Q: What does DFT-LDA give for rhombohedral IrCo in R-3m?
A: The density of states within about 0.2 eV of the Fermi level is 1.333 states/eV per atom, the mean Fermi velocity is 4.208 10⁵ m/s, the spin polarisation near the Fermi level is -0.04 % and the largest spin moment on one atom is 0.969 μB.

Q: What does DFT (PBE) give for the trigonal Co2Pd(11-20) surface in P-3m1 (5.1-Å-thick slab)?
A: The density of states within about 0.2 eV of the Fermi level is 0.961 states/eV per atom, the spin polarisation near the Fermi level is -73.13 % and the largest spin moment on one atom is 1.913 μB.

Q: What does DFT (PBEsol) give for a Sc atom occupying a Hf lattice site (Sc(Hf)) in monoclinic ordered Hf0.25Ti0.75Si in Pm (sublattice concentration 1/4)?
A: The substitution energy is 0.09 eV.

Task: estimate the PET-OMAD-S (machine-learned potential) result for cubic ordered Sn0.75Si0.25C in P-43m.
Answer: longitudinal speed of sound in a polycrystal 6.505 km/s, transverse speed of sound in a polycrystal 3.749 km/s and elastic Debye temperature 510.2 K

Q: What does DFT-LDA give for monoclinic ordered Ge0.2Si0.8 in C2/m (remark: doubtful: it includes the strain energy of another functional's geometry)?
A: The formation energy is 0.03 eV per atom.

Q: What does DFT (PBEsol) give for the (010) surface of Cd3In in Immm (5.5 Å film)?
A: The density of states within about 0.2 eV of the Fermi level is 0.397 states/eV per atom.

Task: estimate the PET-OMAD-S (machine-learned potential) result for a neutral vacant Ti site (Va(Ti)) (site 4 of 4) in orthorhombic Ti6CN5 in Cmmm (24-atom simulation cell, with respect to the elemental phases).
Answer: formation energy 4.98 eV

Q: What does r2SCAN+D4 give for orthorhombic Bi4O4TeSe in Cmmm?
A: The calculated band gap is 0.48 eV.

Q: What does r2SCAN+rVV10 give for the WC-type niobium nitride(11-20) surface in P-6m2 (10.3-Å-thick slab)?
A: The work function is 4.26 eV.
When NbN (phase not stated) is measured, the work function is 3.92 eV.

Q: What does DFT (PBE) give for a neutral vacant Ga site (Va(Ga)) in rhombohedral InGaO3 in R-3 (cell size N_atoms = 40)?
A: The net spin moment of the cell is 3 μB and the largest spin moment on one atom is 0.431 μB.

Q: What does HSE06@PBE give for a nanosheet of trigonal Ge2Sb2Se5 in P-3m1 (layer number N = 1)?
A: The ionization energy is 5.39 eV.

Task: estimate the DFT (PBEsol) result for the (110) surface of MnZn in Pm-3m (6.2 Å film).
Answer: work function 4.76 eV

Task: estimate the MACE-MPA-0 (machine-learned potential) result for ZnGeO2 in Pm.
Answer: volume 15.8 Å³ per atom

Q: What does DFT (r2SCAN) give for cubic Cs2MoTlF6 in Fm-3m?
A: The largest spin moment on one atom is 1.706 μB.

Task: estimate the DFT (PBEsol) result for a neutral Ge-on-Ga antisite (next to 1 Ga and 3 Te) in CaGa2GeTe in P63mc (30-atom cell, from the pure elements) (remark: doubtful: it includes the strain energy of another functional's geometry).
Answer: formation energy 0.90 eV

Task: estimate the DFT (PBE) result for the tetragonal TiAu3(100) surface in I4/mmm (8.5-Å-thick slab).
Answer: work function 4.70 eV